Q: What does r2SCAN+rVV10 with HSE06 band edges give for Cm InGa3N4(010) [wurtzite (11-20)] on P-4m2 AlInAs2(100) [zincblende (110)]?
A: The valence band offset (InGa3N4 relative to AlInAs2) is -1.04 eV and the conduction band offset (InGa3N4 relative to AlInAs2) is -0.25 eV.

Task: estimate the r2SCAN+rVV10 with HSE06 band edges result for the Si(111)/Ba2ZnAs2(110) heterojunction.
Answer: valence band offset (Si relative to Ba2ZnAs2) -0.10 eV and conduction band offset (Si relative to Ba2ZnAs2) -0.10 eV

Task: estimate the r2SCAN+rVV10 with HSE06 band edges result for TiAl(110) on top of ZrSiO4(100) (remark: this method failed a lab check: a barrier's change between two metals on one substrate).
Answer: n-type Schottky barrier height 1.54 eV and p-type Schottky barrier height 4.95 eV

Q: What does r2SCAN+rVV10 with HSE06 band edges give for CuAl2(110) on top of PtP2(100) (remark: this method failed a lab check: a barrier's change between two metals on one substrate)?
A: The n-type Schottky barrier height is 0.87 eV and the p-type Schottky barrier height is 0.89 eV.